Computed values

Crystal	Symmetry	Theory	Result
TlNi3O6	C2/m	DFT-r2SCAN	volume per atom 11.7 A^3/atom
CdI2-type GeI$_{2}$ (10$\bar{1}$3) surface	-	r2SCAN+rVV10	γ$_{surf}$ 0.22 J/m²
CaV$_{2}$O(PO$_{4}$)$_{2}$	#62	r2SCAN+U	theoretical density 3.44 g cm⁻³; signed distance to the hull of all other phases (positive above) -19 meV atom⁻¹
Ti$_{5}$Tl	#65	r2SCAN, from the optical spectrum	Drude plasma frequency 1.92 eV